[r²SCAN] Fe2Ge (P-3m1, No. 164): d_NN(Fe–Ge) = 2.41 Å, closest Fe–Fe contact distance = 2.53 Å
[r²SCAN] NiMoSrP2 (I-4m2, No. 119): d_NN(Mo–P) = 2.33 Å, d_NN(Ni–P) = 2.33 Å, d_NN(Sr–P) = 3.28 Å
[r²SCAN] Y2AuAl3 (Cm): d_NN(Au–Al) = 2.59 Å, closest Al–Al contact distance = 2.65 Å, d_NN(Y–Al) = 3.09 Å, d_NN(Y–Au) = 3.10 Å
[r²SCAN] La2YNi2 (P4/mbm): closest Ni–Ni contact distance = 2.67 Å, d_NN(La–Ni) = 3.01 Å, d_NN(Y–Ni) = 3.09 Å
[r2SCAN+rVV10] RuTl2Br2Cl4 (C2/m, No. 12): d_NN(Ru–Cl) = 2.32 Å, d_NN(Ru–Br) = 2.50 Å, d_NN(Tl–Cl) = 3.30 Å
[r2SCAN+rVV10] Ba6N3Te (P21/m): d_NN(Ba–N) = 2.46 Å, d_NN(Ba–Te) = 3.44 Å
[r²SCAN] NbTi2Sc (P4/mmm, No. 123): d_NN(Ti–Nb) = 2.79 Å, d_NN(Sc–Ti) = 3.09 Å
[r²SCAN] VNpBa2S6 (C2/m, No. 12): d_NN(V–S) = 2.36 Å, d_NN(Np–S) = 2.59 Å, d_NN(Ba–S) = 3.17 Å
[r²SCAN] Ir3Gd2Ge5 (Ibam, No. 72): d_NN(Ir–Ge) = 2.38 Å, d_NN(Gd–Ge) = 2.97 Å
[r²SCAN] MgAg12Al6 (R-3): d_NN(Ag–Al) = 2.76 Å, d_NN(Mg–Ag) = 2.90 Å
[r²SCAN] Au12Pd5La2 (R-3m, No. 166): d_NN(Pd–Au) = 2.73 Å, closest Au–Au contact distance = 2.75 Å, closest Pd–Pd contact distance = 2.85 Å, d_NN(La–Pd) = 2.97 Å
[r²SCAN] Rh2MnNa3S6 (C2/m, No. 12): d_NN(Rh–S) = 2.40 Å, d_NN(Mn–S) = 2.42 Å, d_NN(Na–S) = 2.75 Å
[r²SCAN] Au2CoLa8 (C2/m, No. 12): d_NN(La–Co) = 2.68 Å, d_NN(La–Au) = 3.06 Å
[r²SCAN] Ta4YbNa3O12 (Pm, No. 6): d_NN(Ta–O) = 1.97 Å, d_NN(Na–O) = 2.38 Å, d_NN(Yb–O) = 2.38 Å
[r²SCAN] Ba2Mg4Ge3Bi (P-4m2): d_NN(Mg–Ge) = 2.63 Å, d_NN(Mg–Bi) = 2.89 Å, d_NN(Ba–Mg) = 3.65 Å
[r2SCAN+U] CrCu3O6 (R3, No. 146): d_NN(Cr–O) = 1.76 Å, d_NN(Cu–O) = 1.87 Å
[r2SCAN+rVV10] RbKHgO (Imm2): d_NN(Hg–O) = 2.26 Å, d_NN(K–O) = 2.60 Å, d_NN(Rb–O) = 2.99 Å
[r²SCAN] Al2ZnLa4 (R-3m, No. 166): d_NN(La–Al) = 3.23 Å, d_NN(La–Zn) = 3.28 Å
[r²SCAN] Pd3S2 (C2/c, No. 15): d_NN(Pd–S) = 2.33 Å
[r²SCAN] GaMg14Sb (Amm2, No. 38): d_NN(Mg–Ga) = 3.10 Å, closest Mg–Mg contact distance = 3.11 Å, d_NN(Mg–Sb) = 3.12 Å
[r2SCAN+rVV10] CsI7Br12 (P-1, No. 2): d_NN(I–Br) = 2.57 Å, d_NN(Cs–Br) = 3.67 Å
[r2SCAN+U] GaFeCsF6 (C2, No. 5): d_NN(Ga–F) = 1.89 Å, d_NN(Fe–F) = 2.07 Å, d_NN(Cs–F) = 2.98 Å
[r²SCAN] ZrAuZn3 (P21/m): closest Zn–Zn contact distance = 2.52 Å, d_NN(Au–Zn) = 2.63 Å, d_NN(Zr–Zn) = 2.79 Å
[r2SCAN+rVV10] Rb3Br2Cl (P-3m1, No. 164): d_NN(Rb–Cl) = 3.30 Å, d_NN(Rb–Br) = 3.41 Å
[r²SCAN] Ga3Cu3Mg (R-3, No. 148): d_NN(Cu–Ga) = 2.41 Å, d_NN(Mg–Cu) = 2.62 Å
[r²SCAN] Y2Pd3PtAl2 (P3m1): d_NN(Pt–Al) = 2.58 Å, d_NN(Pd–Al) = 2.60 Å, d_NN(Y–Pd) = 2.93 Å, d_NN(Y–Pt) = 2.95 Å
[r²SCAN] Al2GaFe3 (Pmmm, No. 47): d_NN(Fe–Ga) = 2.56 Å, d_NN(Fe–Al) = 2.57 Å
[r²SCAN] K2CaPuO6 (Fm-3m): d_NN(Pu–O) = 1.96 Å, d_NN(Ca–O) = 2.31 Å, d_NN(K–O) = 3.02 Å
[r2SCAN+rVV10] BaTe2 (Pnma): closest Te–Te contact distance = 3.02 Å, d_NN(Ba–Te) = 3.50 Å
[r2SCAN+U] Sr2ScNpO6 (P21/c): d_NN(Sc–O) = 2.12 Å, d_NN(Np–O) = 2.14 Å, d_NN(Sr–O) = 2.51 Å
[r2SCAN+U] Li2FeC2O6 (P21/c, No. 14): d_NN(C–O) = 1.28 Å, d_NN(Li–O) = 1.92 Å, d_NN(Fe–O) = 2.03 Å
[r2SCAN+rVV10] Pd2Sr2As (C2/m, No. 12): d_NN(Pd–As) = 2.47 Å, d_NN(Sr–Pd) = 3.10 Å